NiRu3Rh2 (P-1) by r²SCAN → site moments (Ni) 0.39 μB